DFT results

Q: What does PBEsol give for an Al-for-Pt substitution in A15 Nb3Pt (space group Pm-3n, No. 223) (substitution level 1/8)?
A: The substitution energy is 0.40 eV.

Task: estimate the OFR2 result for a Cu-for-Hf substitution in dihafnium silicide (space group I4/mcm, No. 140) (substitution level 1/16).
Answer: density of states within about 0.4 eV of the Fermi level 0.586 states/eV per atom